{"formula": "Y3Ag2PdSi2Ge", "sg": "Amm2", "xc": "r2SCAN meta-GGA", "theoretical density [g cm⁻³]": 6.675, "⟨d_NN⟩ [angstrom]": 2.727, "length of lattice vector a [angstrom]": 4.155, "length of lattice vector b [angstrom]": 12.33, "unit-cell parameter c [angstrom]": 6.973, "average distance between Ag and its 12 nearest neighbours [angstrom]": 3.055}
{"formula": "Zn5CdBe2S4Te4", "sg": "Cm", "xc": "HSE06 hybrid DFT", "theoretical density [g cm⁻³]": 4.868, "⟨d_NN⟩ [angstrom]": 2.323, "length of lattice vector a [angstrom]": 13.92, "length of lattice vector b [angstrom]": 8.100, "unit-cell parameter c [angstrom]": 8.073, "∠(a, c) of the conventional cell [degrees]": 124.8}
{"formula": "CuInSnSe4", "sg": "I-4", "xc": "HSE06 hybrid DFT", "theoretical density [g cm⁻³]": 5.398, "⟨d_NN⟩ [angstrom]": 2.501, "length of lattice vector a [angstrom]": 5.715, "unit-cell parameter c [angstrom]": 11.55, "average distance between Se and its 3 nearest neighbours [angstrom]": 2.542, "measured": "CuInSnSe4 (tetragonal): density = 5.7 g/cm³ (experimental)"}
{"formula": "Ni9Ag2AuC3", "sg": "P-3m1", "xc": "DFT (PBEsol)", "theoretical density [g cm⁻³]": 9.977, "⟨d_NN⟩ [angstrom]": 2.047, "length of lattice vector a [angstrom]": 5.351, "unit-cell parameter c [angstrom]": 6.557, "average distance between Au and its 12 nearest neighbours [angstrom]": 2.672, "average distance between Ag and its 12 nearest neighbours [angstrom]": 2.678}
{"formula": "Sb6SeS5", "sg": "P1", "xc": "rev-vdW-DF2", "theoretical density [g cm⁻³]": 5.021, "⟨d_NN⟩ [angstrom]": 2.585, "length of lattice vector a [angstrom]": 5.577, "length of lattice vector b [angstrom]": 7.443, "unit-cell parameter c [angstrom]": 8.662, "average distance between Se and its 2 nearest neighbours [angstrom]": 2.712}
{"formula": "Ag4TiTe4", "sg": "I-42m", "xc": "HSE06 hybrid DFT", "theoretical density [g cm⁻³]": 6.132, "⟨d_NN⟩ [angstrom]": 2.709, "length of lattice vector a [angstrom]": 6.492, "unit-cell parameter c [angstrom]": 12.72, "average distance between Ag and its 4 nearest neighbours [angstrom]": 2.794}
{"formula": "Mg4Hf3ZrCu3AgIn4", "sg": "R3m", "xc": "r2SCAN meta-GGA", "theoretical density [g cm⁻³]": 8.059, "⟨d_NN⟩ [angstrom]": 2.872, "length of lattice vector a [angstrom]": 9.525, "unit-cell parameter c [angstrom]": 11.66, "average distance between Hf and its 14 nearest neighbours [angstrom]": 3.101, "average distance between Zr and its 14 nearest neighbours [angstrom]": 3.135}
{"formula": "Ta3FeCo7Sn", "sg": "R3m", "xc": "DFT (PBEsol)", "theoretical density [g cm⁻³]": 12.57, "⟨d_NN⟩ [angstrom]": 2.461, "length of lattice vector a [angstrom]": 4.748, "unit-cell parameter c [angstrom]": 22.92, "average distance between Fe and its 6 nearest neighbours [angstrom]": 2.314, "average distance between Co and its 6 nearest neighbours [angstrom]": 2.370}